DFT results

crystal; system; functional; remark; result
Al diffusion along the Σ17 (530)[001] symmetric tilt grain boundary in bcc Mo; -; DFT (PBEsol); the same calculation in r2SCAN missed its lab check; "E_m of the substitutional Al–Mo vacancy pair along [001] 1.40 eV; E_m of the substitutional Al–Mo vacancy pair along [3-50] 1.60 eV; migration energy of the Al interstitial or interstitialcy along [001] 1.32 eV"
Br-substituted, initially bare wurtzite ZnO(10-10) (1.5 O nm⁻² removed, 2 Br added per O removed); reaction O(surface) + Br2(g) → 2 Br(surface) + 1/2 O2(g), 1.34 nm² cell; HSE06//r²SCAN+rVV10; "not checked against measurements; a rebuilt layer, which a real surface needn't reach"; mean reaction energy between zero coverage and this coverage -1.15 eV